- a-Al0.55Hf0.26Sr0.19O0.659N0.584: r2SCAN (remark: a learned potential made the glass) static dielectric constant 14.2
- a-Ge15Te50S35: r2SCAN with HSE06's shift (remark: a learned potential made the glass) refractive index n at λ = 1550 nm 3.528
- Fe65P17B13Co5 metallic glass: r2SCAN (remark: a learned potential made the glass) mass density 6.997 g/cm³, average coordination number 11.8, average bond length 2.481 Å, energy of formation -0.0972 eV atom⁻¹
- amorphous Sn37Al25In21W17 oxide: r2SCAN (remark: a learned potential made the glass) static dielectric constant 12.8